Calculated properties

tin sulfide SnS [Pnma] | HSE06+D3 | calculated E_gap 0.95 eV [experimental value: band gap = 1.1 eV (herzenbergite, indirect)]
Cs2TiI6 [Fm-3m] | HSE06 hybrid DFT | calculated smallest direct band-gap energy Eg,dir 1.82 eV